First-principles data

Compound; Symmetry; Method; Result
TiSnGeO6; P-31c; r2SCAN with spin–orbit coupling; "valence spin splitting 0.00 meV; valence spin splitting coefficient α 0.00 eV Å; conduction spin splitting 0.00 meV; conduction spin splitting coefficient α 0.00 eV Å"
Th2PON; P3m1, No. 156; r2SCAN with spin–orbit coupling; "valence spin splitting 0.00 meV; conduction spin splitting 0.00 meV"
PbGa2Sb2O7; R32, No. 155; r2SCAN with spin–orbit coupling; "valence spin splitting 0.00 meV; valence spin splitting coefficient α 0.08 eV Å; conduction spin splitting 33 meV"
CdAt2; P-3m1, No. 164; r2SCAN with spin–orbit coupling; "valence spin splitting 0.00 meV; valence spin splitting coefficient α 0.00 eV Å; conduction spin splitting 0.00 meV; conduction spin splitting coefficient α 0.00 eV Å"
Ba4SiP4; P-43n; r2SCAN with spin–orbit coupling; "valence spin splitting 0.00 meV; conduction spin splitting 0.00 meV"
La2ZnSnSe5; Cmc21; r2SCAN with spin–orbit coupling; "valence spin splitting 6 meV; conduction spin splitting 0.00 meV"
1T-PtS2; P-3m1; r2SCAN with spin–orbit coupling; "valence spin splitting 0.00 meV; valence spin splitting coefficient α 0.00 eV Å; conduction spin splitting 0.00 meV; conduction spin splitting coefficient α 0.00 eV Å"
GaPOSe3; P1, No. 1; r2SCAN with spin–orbit coupling; "valence spin splitting 68 meV; conduction spin splitting 57 meV"
Ag2SiS3; Cmc2_1, No. 36; r2SCAN with spin–orbit coupling; "valence spin splitting 6 meV; valence spin splitting coefficient α 0.05 eV Å; conduction spin splitting 0.00 meV"
Tl2CdSnBr6; R3, No. 146; r2SCAN with spin–orbit coupling; "valence spin splitting 0.00 meV; valence spin splitting coefficient α 0.05 eV Å; conduction spin splitting 0.00 meV; conduction spin splitting coefficient α 0.07 eV Å"
C15H17ClO; P21; r2SCAN with spin–orbit coupling; "valence spin splitting 0.00 meV; conduction spin splitting 0.00 meV"
AcBi2O4At; P4/mmm; r2SCAN with spin–orbit coupling; "valence spin splitting 0.00 meV; valence spin splitting coefficient α 0.00 eV Å; conduction spin splitting 0.00 meV; conduction spin splitting coefficient α 0.00 eV Å"
LuGeTe3; P-31m; r2SCAN with spin–orbit coupling; "valence spin splitting 0.00 meV; valence spin splitting coefficient α 0.00 eV Å; conduction spin splitting 0.00 meV; conduction spin splitting coefficient α 0.00 eV Å"
Cs2KGaP2; Ibam; r2SCAN with spin–orbit coupling; "valence spin splitting 0.00 meV; valence spin splitting coefficient α 0.00 eV Å; conduction spin splitting 0.00 meV; conduction spin splitting coefficient α 0.00 eV Å"
C16H11Cl3O5; P-1, No. 2; r2SCAN with spin–orbit coupling; "valence spin splitting 0.00 meV; valence spin splitting coefficient α 0.00 eV Å; conduction spin splitting 0.00 meV; conduction spin splitting coefficient α 0.00 eV Å"
LuCd2SbO6; R3, No. 146; r2SCAN with spin–orbit coupling; "valence spin splitting 26 meV; conduction spin splitting 0.00 meV"
PbBi6O4(PO4)4; P-1, No. 2; r2SCAN with spin–orbit coupling; "valence spin splitting 0.00 meV; valence spin splitting coefficient α 0.00 eV Å; conduction spin splitting 0.00 meV; conduction spin splitting coefficient α 0.00 eV Å"
CdSbS2Cl; Pnma; r2SCAN with spin–orbit coupling; "valence spin splitting 0.00 meV; valence spin splitting coefficient α 0.00 eV Å; conduction spin splitting 0.00 meV; conduction spin splitting coefficient α 0.00 eV Å"
Ag2HgSnS4; Pmn21; r2SCAN with spin–orbit coupling; "valence spin splitting 7 meV; valence spin splitting coefficient α 0.10 eV Å; conduction spin splitting 0.00 meV; conduction spin splitting coefficient α 0.14 eV Å"
RbSO2F; P2_1/m, No. 11; r2SCAN with spin–orbit coupling; "valence spin splitting 0.00 meV; valence spin splitting coefficient α 0.00 eV Å; conduction spin splitting 0.00 meV; conduction spin splitting coefficient α 0.00 eV Å"
Ba2SrCaO4; P2/m, No. 10; r2SCAN with spin–orbit coupling; "valence spin splitting 0.00 meV; valence spin splitting coefficient α 0.00 eV Å; conduction spin splitting 0.00 meV; conduction spin splitting coefficient α 0.00 eV Å"
monoclinic TiBr4; -; r2SCAN with spin–orbit coupling; "valence spin splitting 0.00 meV; valence spin splitting coefficient α 0.00 eV Å; conduction spin splitting 0.00 meV; conduction spin splitting coefficient α 0.00 eV Å"
C16H16Br2O4S2; C2/c, No. 15; r2SCAN with spin–orbit coupling; "valence spin splitting 0.00 meV; valence spin splitting coefficient α 0.00 eV Å; conduction spin splitting 0.00 meV; conduction spin splitting coefficient α 0.00 eV Å"
C2H6N4S2; C2/c, No. 15; r2SCAN with spin–orbit coupling; "valence spin splitting 0.00 meV; valence spin splitting coefficient α 0.00 eV Å; conduction spin splitting 0.00 meV; conduction spin splitting coefficient α 0.00 eV Å"